## LaTiNO2 [Pmma]
SevenNet-l3i5 (machine-learned potential) results
formation enthalpy: -2.7 eV per atom

## ordered MoSe0.25Te1.75 [Pm]
MACE-MPA-0 (machine-learned potential) results
remark: doubtful: it includes the strain energy of another functional's geometry
formation enthalpy: -0.3 eV per atom

## AlN [P-6m2]
DFT (PBE) results
formation enthalpy: -0.6 eV per atom
experiment: AlN (P63mc): formation enthalpy -76.1 kcal/mol (298 K, dissociation pressure)

## Si3GeSn2 [P3m1]
rev-vdW-DF2 results
formation enthalpy: 0.1 eV per atom

## MoSeTe [Imm2], Imm2 order with 55% unlike pairs
PET-MAD-S 1.6 (machine-learned potential) results
remark: doubtful: it includes the strain energy of another functional's geometry
formation enthalpy: -0.5 eV per atom

## ZrSi5Ge6 [Cm]
vdW-DF-cx results
formation enthalpy: 0.1 eV per atom

## PbZnSSe [P3m1]
DFT (r2SCAN) results
formation enthalpy: -0.6 eV per atom

## ordered Ge0.5Si0.5SSe [C2], C2 ordered phase, 50% dissimilar pairs
DFT-LDA results
formation enthalpy: -0.4 eV per atom

## Mn4Ir3RhSi4 [Pm]
LAK results
remark: doubtful: it includes the strain energy of another functional's geometry
formation enthalpy: -0.7 eV per atom

## AgGaSSe [Pm]
PBE+D3(BJ) results
formation enthalpy: -0.3 eV per atom

## MnSb [F-43m]
SevenNet-l3i5 (machine-learned potential) results
formation enthalpy: 0.4 eV per atom
experiment: MnSb (hexagonal, P63/mmc): formation enthalpy -27.2 kJ/mol, or -0.141 eV/atom (298 K)

## ordered Cd0.5Zn0.5Se [P-4m2]
MACE-MPA-0 (machine-learned potential) results
formation enthalpy: -0.7 eV per atom

## ZnGeN2 [P3m1]
PET-OMat-S (machine-learned potential) results
formation enthalpy: -0.1 eV per atom

## ordered MgGa0.5Al1.5O4 [Cm]
PBE+D3(BJ) results
remark: doubtful: it includes the strain energy of another functional's geometry
formation enthalpy: -2.6 eV per atom

## Ga5NP4 [R3m]
MACE-MPA-0 (machine-learned potential) results
formation enthalpy: -0.3 eV per atom

## Ta3Co3C [Fd-3m]
DFT (PBE) results
formation enthalpy: -0.4 eV per atom

## ordered In0.5Al0.5Sb [P-4m2]
MACE-MPA-0 (machine-learned potential) results
formation enthalpy: -0.1 eV per atom

## ordered SnTe0.5S0.5 [P4/mmm]
DFT (PBE) results
formation enthalpy: -0.3 eV per atom

## ZrSi [Cmmm]
LAK results
formation enthalpy: -0.5 eV per atom
experiment: ZrSi (phase not stated): formation enthalpy -0.765 eV/atom (298 K)

## ordered Sb2S1.5Te1.5 [C2/m]
PBE+D3(BJ) results
formation enthalpy: -0.2 eV per atom

## ordered Sn0.2Si0.8C [I-4]
DFT (PBEsol) results
formation enthalpy: 0.0 eV per atom

## InGaAlSb3 [P3m1]
revTPSS results
formation enthalpy: -0.1 eV per atom

## Ba2SnPbO6 [P4/mmm]
LAK results
remark: doubtful: it includes the strain energy of another functional's geometry
formation enthalpy: -2.2 eV per atom

## ordered WS1.5Se0.5 [P3m1]
optB86b-vdW results
remark: doubtful: it includes the strain energy of another functional's geometry
formation enthalpy: -0.9 eV per atom

## TaMoIrCo5 [Amm2]
SevenNet-0 (machine-learned potential) results
formation enthalpy: -0.2 eV per atom

## ordered PtNiGe0.5Si1.5 [Pm]
DFT (PBEsol) results
formation enthalpy: -0.6 eV per atom

## CrNiO2 [P3m1]
DFT (PBE) results
formation enthalpy: -1.0 eV per atom

## LiGaO2 [P4mm]
PBE+D3(BJ) results
formation enthalpy: -1.6 eV per atom

## BaPbTiSnO6 [P42/mmc]
TPSS results
remark: doubtful: it includes the strain energy of another functional's geometry
formation enthalpy: -2.3 eV per atom

## CuIn [Pm-3m]
DFT (r2SCAN) results
formation enthalpy: 0.1 eV per atom

## Li2AuCl3 [P-3m1]
DFT (PBEsol) results
formation enthalpy: -1.1 eV per atom

## Cs2TiBr3I3 [R3m]
TPSS results
formation enthalpy: -1.5 eV per atom